Calculated properties

Compound; Space group; Method; Remark; net magnetization [μB/atom]
titanium(IV) selenide (TiSe2); P63mc; rev-vdW-DF2; -; 0.00
BaRu2AsP; P4/mmm; DFT (r2SCAN); -; 0.00
Y2GeI2; R3m; r2SCAN+rVV10; -; 0.00
fcc yttrium(II) hydride; -; r2SCAN+rVV10; -; 0.00
Ni3Ga4 intermetallic; P4/mmm; DFT (r2SCAN); -; 0.00
ZnTh2Sb2N2; C2; DFT (r2SCAN); -; 0.00
TiCuGe2; P4/nmm; DFT-PBEsol; -; 0.00
NdNiSb (neodymium nickel antimonide); P4/nmm; DFT (r2SCAN); 4f moments left out; 0.00
Zn3ScAlO6 (zinc scandium aluminum oxide); R3m; r2SCAN+rVV10; -; 0.00
ordered Cs0.5Li0.5YO2; P2/m; DFT (r2SCAN); -; 0.00
4H-stannic selenide; -; optB86b-vdW; -; 0.00
RbBa4Au5 intermetallic; Cmcm; DFT-PBE; -; 0.00